Computed values

C2H12N12O4 (space group C2/c), at 1 GPa by DD-r2SCANH → calculated minimum direct band gap 4.922 eV